Computed values

[MACE-MPA-0 (machine-learned potential)] PdNiIn2Bi (P3m1, No. 156): volume = 21.0 Å³ per atom
[DFT-PBEsol] YLuGe2 (Pmma, No. 51), superlattice with 1/1 periodicity: volume = 21.2 Å³ per atom
[PET-MAD-S 1.6 (machine-learned potential)] BaPbZn2Sb2F2 (P4mm, No. 99), superlattice with 1/1 periodicity: volume = 23.1 Å³ per atom
[DFT-r2SCAN] InGaPSb (P2221, No. 17): volume = 27.2 Å³ per atom
[MACE-MPA-0 (machine-learned potential)] Mg2CoZn3 (R-3m, No. 166): volume = 15.4 Å³ per atom
[PET-OMat-S (machine-learned potential)] SrCaPd2Ga (P2), 2 + 2 superlattice: volume = 23.5 Å³ per atom
[PET-OMAD-S (machine-learned potential)] MoWB (P4/mbm, No. 127), superlattice with 1/1 periodicity: volume = 12.1 Å³ per atom
[DFT-HSE06] Al2Ga2Se3STe2 (Pm, No. 6), superlattice with 2/2 periodicity: volume = 28.3 Å³ per atom
[PET-OMat-S (machine-learned potential)] AlGaSSe2 (Imm2, No. 44), superlattice with 1/1 periodicity: volume = 28.5 Å³ per atom
[DFT-r2SCAN] SrSbO2Br (P21/m, No. 11): volume = 22.5 Å³ per atom
[DFT-r2SCAN] Ag2AuSn (P3m1, No. 156): volume = 19.6 Å³ per atom
[HSE12] HfZrNi2Si2Ge2 (Pmm2), 1 + 1 superlattice: volume = 15.4 Å³ per atom